First-principles data

monoclinic Sr₂Pd₃Sb₂ (space group P2₁/c, No. 14) | r2SCAN+rVV10 | ρλ product along the least favorable axis: 161 ×10⁻¹⁶ Ω m²
ZnHf4N3 (space group P63/mmc) | r2SCAN | ε2 at 0.5 eV excluding the intraband (Drude) term: 54 | ε2 at 0.75 eV excluding the intraband (Drude) term: 55 | ε2 at 1 eV excluding the intraband (Drude) term: 54 | ε2 at 1.25 eV excluding the intraband (Drude) term: 42 | ε2 at 1.5 eV excluding the intraband (Drude) term: 28 | ε2 at 2 eV excluding the intraband (Drude) term: 18